Al3PAs2 (space group P3m1) (at 1 GPa) was studied in GW (G0W0@LDA), where its theoretical electronic band gap equals 1.82 eV.

cadmium tin telluride (Cd3SnTe4) (space group No. 123) was studied in PET-OMAD-S (machine-learned potential) (remark: without LO-TO splitting), where its highest optical phonon frequency at Γ equals 127 cm⁻¹.